[DFT-PBEsol] Rh (space group Fm-3m, No. 225), random substitution of rhodium by niobium, 5.8 defects per 100 lattice sites: smallest nearest-neighbour separation between niobium atoms = 2.90 Å, minimum Nb–Rh nearest-neighbor distance = 2.57 Å, smallest nearest-neighbour separation between rhodium atoms = 2.60 Å